DFT results

When the (001) facet of Hf5 Ru6 Ta1 (Immm) (20.3 Å film) is calculated with PBEsol, the density of states within about 0.2 eV of the Fermi level is 0.444 states/eV per atom.
When the (100) facet of Cu1 Ir2 Nb1 (I4/mmm) (5.9 Å film) is calculated with HSE06, the calculated band gap is 0.0 eV.